formula  symmetry  case  method  DOS within ~0.2 eV of EF [states/eV per atom]  energy difference ΔE with respect to the unstrained lattice [meV atom⁻¹]  direction-averaged in-plane stress σip (positive for tension) [GPa]
MoCr3Al2C2  P3m1  +1% biaxial strain in the (10-10) plane, other dimensions held  r2SCAN meta-GGA  0.706  3.587  4.786